First-principles data

| Crystal | Space group | Theory | Result |
|---|---|---|---|
| manganese vanadium oxide (Mn₂VO₆) | P4₂/mnm, tetragonal | r2SCAN+U | number of 3d electrons per manganese atom in filled states 4.7; occupied Mn 3d band center relative to the valence band maximum -4.90 eV; number of 3d electrons per vanadium atom in filled states 2.9; occupied V 3d band center relative to the valence band maximum -3.59 eV; number of 2p electrons per oxygen atom in filled states 4.9; occupied O 2p band center relative to the valence band maximum -3.87 eV |
| barium vanadium oxide (BaV₈O₂₁) | P-1, triclinic | r2SCAN meta-GGA | number of 5p electrons per barium atom in filled states 5.9; occupied Ba 5p band center relative to the valence band maximum -10.37 eV; number of 3d electrons per vanadium atom in filled states 2.9; occupied V 3d band center relative to the valence band maximum -3.43 eV; number of 2p electrons per oxygen atom in filled states 4.7; occupied O 2p band center relative to the valence band maximum -2.53 eV |
| HfRuGa intermetallic | P-62m, hexagonal | r2SCAN meta-GGA | number of 4p electrons per gallium atom in filled states 2.3; occupied Ga 4p band centre relative to E_F -3.07 eV |
| MgIr4B4 | P42/n | r2SCAN meta-GGA | number of 5d electrons per iridium atom in filled states 7.9; occupied Ir 5d band centre relative to E_F -4.02 eV; number of 2p electrons per boron atom in filled states 2.6; occupied B 2p band centre relative to E_F -5.44 eV |
| CaBe2Ge2-type TbIr₂Si₂ | - | r2SCAN meta-GGA | number of 5d electrons per terbium atom in filled states 2.2; occupied Tb 5d band centre relative to E_F -3.03 eV; number of 5d electrons per iridium atom in filled states 8.1; occupied Ir 5d band centre relative to E_F -3.50 eV; number of 3p electrons per silicon atom in filled states 2.8; occupied Si 3p band centre relative to E_F -4.32 eV |
| Ti4SnSbN2 | P-6m2 | r2SCAN meta-GGA | number of 5s electrons per antimony atom in filled states 1.6; occupied Sb 5s band centre relative to E_F -10.23 eV; number of 5p electrons per antimony atom in filled states 3.5; occupied Sb 5p band centre relative to E_F -3.92 eV; number of 2p electrons per nitrogen atom in filled states 4.1; occupied N 2p band centre relative to E_F -5.48 eV |
| thallium cerium mercury telluride (TlCeHgTe₃) | Cmcm, orthorhombic | r2SCAN+rVV10 | number of 6s electrons per thallium atom in filled states 1.9; occupied Tl 6s band center relative to the valence band maximum -5.21 eV; number of 6p electrons per thallium atom in filled states 1.1; number of 5d electrons per cerium atom in filled states 1.9; number of 4f electrons per cerium atom in filled states 1.3; occupied Ce 4f band center relative to the valence band maximum -0.14 eV |
| copper cobalt germanium sulfide (Cu₂CoGeS₄) | I-42m, tetragonal | r2SCAN meta-GGA | number of 3d electrons per copper atom in filled states 9.7; occupied Cu 3d band center relative to the valence band maximum -2.11 eV; number of 3d electrons per cobalt atom in filled states 7.5; occupied Co 3d band center relative to the valence band maximum -2.85 eV; number of 4s electrons per germanium atom in filled states 1.3; occupied Ge 4s band center relative to the valence band maximum -10.76 eV |